Simulation summary

Calculations on V3MoAl2C2 in P3m1 with r²SCAN yield an electronic density of states near the Fermi level (within about 0.2 eV) of 0.543 states/eV per atom.
Calculations on MgIr2Sn2 in Pmmn with GGA-PBEsol yield an electronic density of states near the Fermi level (within about 0.2 eV) of 0.416 states/eV per atom, a Hill-averaged shear modulus GH of 57.02 GPa, a Young's modulus (Voigt–Reuss–Hill average) of 150.6 GPa, an energy difference ΔE with respect to the P-3m1 phase of -19.15 meV per atom, a Poisson's ratio (Hill) of 0.320 and a longitudinal wave speed cL in a polycrystal of 4.329 km/s.
Calculations on RuCu3Al3 in R3m (uniaxial strain ε = +1% along [11-20]) with GGA-PBEsol yield an electronic density of states near the Fermi level (within about 0.2 eV) of 0.548 states/eV per atom, a strain-induced change in total energy of 0.391 meV per atom and an axial stress under uniaxial loading (tensile positive) of 0.994 GPa.
Calculations on V6CO2 in P-31m with mBEEF yield an electronic density of states near the Fermi level (within about 0.2 eV) of 0.778 states/eV per atom.
With optB88-vdW, we obtain for Ce2N2Cl5 in Cmmm (at p = 4 GPa) (remark: doubtful: the run may have ended in a false, metastable or unconverged electronic or spin state) an electronic density of states near the Fermi level (within about 0.2 eV) of 1.673 states/eV per atom.
With r²SCAN, we obtain for BaLaFeTaO6 in I-4 (-2.4% uniaxial strain along [100], other dimensions held) (remark: doubtful: the cells may be in different spin or electronic states, so their differences needn't come from the stated change) an electronic density of states near the Fermi level (within about 0.2 eV) of 0.169 states/eV per atom and a largest atomic spin magnetic moment of 3.507 Bohr magnetons.
Calculations on Ti3Si in Cmcm with GGA-PBEsol yield an electronic density of states near the Fermi level (within about 0.2 eV) of 0.747 states/eV per atom.
Calculations on Ir5CoAl4 in P4/mmm ((001)-plane biaxial strain: +1%) with SOGGA11 yield an electronic density of states near the Fermi level (within about 0.2 eV) of 0.539 states/eV per atom, a spin polarisation in the vicinity of the Fermi level of -59.06 %, a largest atomic spin magnetic moment of 2.062 Bohr magnetons, a strain-induced change in total energy of 2.662 meV per atom and an average of the two in-plane principal stresses (tension taken as positive) of 2.892 GPa.